Computed values

## 2H-MoTe2 in P63/mmc, interstitial Co
DD-RSH-CAM results
shortest Co–Mo bond length, q = +1: 2.37 Å
shortest Co–Mo bond length, q = 0: 2.39 Å
shortest Co–Mo bond length, q = -1: 2.41 Å